formula  case  method  remark  result
surface decomposition of AlCl₂I* to AlClI* + Cl* on the Al termination of θ-CuAl₂(001)  -  harmonic transition-state theory on r²SCAN+rVV10//rev-vdW-DF2  the same calculation in rev-vdW-DF2 missed its lab check on barriers  log10 k$_{fwd}$ (s⁻¹) at 200 °C 8.4; log10 k$_{fwd}$ (s⁻¹) at 300 °C 9.1; log10 k$_{fwd}$ (s⁻¹) at 400 °C 9.6; log10(k$_{rev}$/s⁻¹) at 300 °C, per site at unit coverages 9.4; log₁₀ of the surface reaction probability per collision from the gas phase at 300 °C 0.0
CF$_4$* → CF$_3$* + F* on Ir(111)  -  harmonic transition-state theory on rev-vdW-DF2  this method missed its lab check on barriers  log10 k$_{fwd}$ (s⁻¹) at 200 °C -8.2; log10 k$_{fwd}$ (s⁻¹) at 300 °C -4.5; log10 k$_{fwd}$ (s⁻¹) at 400 °C -1.8; log10(k$_{rev}$/s⁻¹) at 300 °C, per site at unit coverages -5.5; log₁₀ of the surface reaction probability per collision from the gas phase at 300 °C -17.9
elementary step *EtCp → *cyclo[C(CHCH$_3$)CHCHCHCH] + *H over Ru(0001)  -  harmonic transition-state theory on r²SCAN+rVV10//rev-vdW-DF2  the same calculation in rev-vdW-DF2 missed its lab check on barriers  log10 k$_{fwd}$ (s⁻¹) at 200 °C 12.1; log10 k$_{fwd}$ (s⁻¹) at 300 °C 12.2; log10 k$_{fwd}$ (s⁻¹) at 400 °C 12.4; log10(k$_{rev}$/s⁻¹) at 300 °C, per site at unit coverages 5.8
C–H bond scission in CH* to give C* and H* on Rh(111) at a precoverage of 6.0 I/nm²  in-plane cell area 1.01 nm²  harmonic transition-state theory on r²SCAN+rVV10//rev-vdW-DF2  the same calculation in rev-vdW-DF2 missed its lab check on clean surfaces' barriers; the slab's lower magnetic state isn't used  log10 k$_{fwd}$ (s⁻¹) at 200 °C -0.1; log10 k$_{fwd}$ (s⁻¹) at 300 °C 2.3; log10 k$_{fwd}$ (s⁻¹) at 400 °C 3.9; log10(k$_{rev}$/s⁻¹) at 300 °C, per site at unit coverages 6.9
splitting of surface-bound MoO(OH) into surface-bound MoO$_2$ and one hydrogen adatom on the (001) face of beta-Mo$_2$N terminated by molybdenum and nitrogen  -  harmonic transition-state theory on r²SCAN+rVV10//rev-vdW-DF2  the same calculation in rev-vdW-DF2 missed its lab check on barriers  log10 k$_{fwd}$ (s⁻¹) at 200 °C 3.2; log10 k$_{fwd}$ (s⁻¹) at 300 °C 4.8; log10 k$_{fwd}$ (s⁻¹) at 400 °C 5.9; log10(k$_{rev}$/s⁻¹) at 300 °C, per site at unit coverages -0.6
reaction Co(CH$_2$CHCH)* → Co* + CH$_2$CHCH* on Al/Co-terminated CoAl(110)  -  harmonic transition-state theory on r²SCAN+rVV10//rev-vdW-DF2  the same calculation in rev-vdW-DF2 missed its lab check on barriers; the energy of spin polarization is rev-vdW-DF2's; the program warned about an electronic state; may be too high, as its change with spin is borrowed; the slab's lower magnetic state isn't used  log10 k$_{fwd}$ (s⁻¹) at 200 °C 8.8; log10 k$_{fwd}$ (s⁻¹) at 300 °C 9.4; log10 k$_{fwd}$ (s⁻¹) at 400 °C 9.9; log10(k$_{rev}$/s⁻¹) at 300 °C, per site at unit coverages 9.2
reaction MoCp(CO)2(NO)* → Mo(CO)2(NO)* + (Cp)* on Mo(321) precovered with 1.8 (Cp) per nm²  in-plane cell area 1.67 nm²  harmonic transition-state theory on RPBE//rev-vdW-DF2  an adsorbed state may be short-lived; the barrier may be far too high, as the path may not begin at the reactant's lowest pose; may be too fast, as any rise to the separated fragments isn't counted  log10 k$_{fwd}$ (s⁻¹) at 200 °C -8.4; log10 k$_{fwd}$ (s⁻¹) at 300 °C -4.5; log10 k$_{fwd}$ (s⁻¹) at 400 °C -1.8
reaction Al(CH3)(Cp)* → Al(Cp)* + CH3* on Al/Ni-terminated NiAl(110)  -  harmonic transition-state theory on rev-vdW-DF2  this method missed its lab check on barriers  log10 k$_{fwd}$ (s⁻¹) at 200 °C 8.5; log10 k$_{fwd}$ (s⁻¹) at 300 °C 9.1; log10 k$_{fwd}$ (s⁻¹) at 400 °C 9.5; log10(k$_{rev}$/s⁻¹) at 300 °C, per site at unit coverages 9.3